DFT results

Task: estimate the SevenNet-l3i5 (machine-learned potential) result for the calcium zirconium platinum phosphide Ca2ZrPt7P3 (I-4m2, No. 119).
Answer: Voigt–Reuss–Hill shear modulus 30.99 GPa, E_VRH 86.95 GPa, C11 180.9 GPa, C12 124.8 GPa, C13 131.1 GPa and C33 215.7 GPa

Q: What does MACE-MPA-0 (machine-learned potential) give for Hf5CrMn6 (Immm)?
A: The mean atomic volume is 15.1 Å^3/atom.

Task: estimate the TM result for Hf2Pt2Co2ZnGa (P-4m2) (+0.75% uniaxial strain along [110]).
Answer: N(E) within ~0.2 eV of E_F 0.270 states/eV per atom, spin polarization near the Fermi level 81.30 % and maximum local spin moment 1.372 μ_B

Task: estimate the r²SCAN0 result for cubic trisilicon tetranitride.
Answer: theoretical E_gap 5.95 eV
Measurements on it find a band gap of 4.8 eV (c (cubic)).

Task: estimate the DFT (PBEsol) result for strontium metaniobate (SrNb2O6) (P-31m, No. 162) (-2.4% biaxial strain parallel to (0001)) (remark: doubtful: two programs disagree under PBEsol).
Answer: total energy per atom referenced to zero strain 16.15 meV atom⁻¹

Task: estimate the r2SCAN meta-GGA result for Cu2Ga2SSe3 (P1, No. 1).
Answer: density 5.295 g/cm3, mean NN distance 2.345 angstrom, lattice parameter a 6.730 angstrom, lattice parameter b 6.730 angstrom, length of lattice vector c 7.834 angstrom and mean bond length between the Ga site and its 4 nearest neighbours 2.398 angstrom

Q: What does r2SCAN meta-GGA give for O2Sb2Se (Immm, No. 71) (at a pressure of 1.5 GPa)?
A: The mean atomic volume is 20.4 Å^3/atom.

Q: What does PET-MAD-S 1.6 (machine-learned potential) give for intermetallic VNb6Au (Amm2, No. 38)?
A: The bulk modulus B_0 is 145 GPa.

Task: estimate the PET-OMat-S (machine-learned potential) result for intermetallic Ru5Al3 (Cmmm, No. 65) (remark: not the ground state).
Answer: Voigt–Reuss–Hill shear modulus 92.84 GPa, E_VRH 243.7 GPa, Poisson's ratio (Voigt–Reuss–Hill average) 0.312, polycrystalline longitudinal sound velocity 6.210 km s⁻¹, speed of sound (shear waves, polycrystal) 3.245 km s⁻¹ and Θ_D (elastic) 450.6 K

Task: estimate the DFT (PBEsol) result for the scandium lead tantalum oxide ScPb2TaO6 (P4/mmm, No. 123).
Answer: theoretical direct band gap 1.971 eV

Task: estimate the r2SCAN meta-GGA result for Cd3Hg2S4Te (Imm2) (remark: doubtful: the gap is so narrow that the bands may be inverted).
Answer: electron effective mass m* 0.06 mₑ

Q: What does HSE06 hybrid DFT give for the rubidium nickel selenide RbNiSe2 (C2/c, No. 15)?
A: The theoretical E_gap is 0.00 eV.